Simulation summary

r2SCAN+rVV10 run on Ca-doped BaTiO3 perovskite (5 Ca replacing Ba per 8 f.u.), one quasi-random structure, cell and atomic positions fully optimized (remark: not checked against measurements; the perovskite cell's tilts and polarity may come from its cation order) finished: ΔEf w.r.t. 0.375 BaTiO3 + 0.625 CaTiO3 (both perovskite) = 163.2 meV per formula unit